{"compound": "bare, distorted (100) surface of cubic TaN", "system": "surface Ta atom (bonded to 5 N, and to F of the adsorbate; 0.5 Å below the adsorbate-free surface's top heavy atom) beside adsorbed atomic F, adsorbate coverage of 0.65 per nm²", "method": "r2SCAN ΔSCF on r2SCAN+rVV10 geometries", "remark": "its lab check passed, but had no case like this; the thin slab distorts; the surface is metastable, as it has a lower form; the slab is probably too thin, so it may be 0.4 eV off; its calibration, in a metal, may not carry over", "core-level Ta 4f7/2 binding energy (from the Fermi level, calibrated to one measured line) [eV]": 24.34}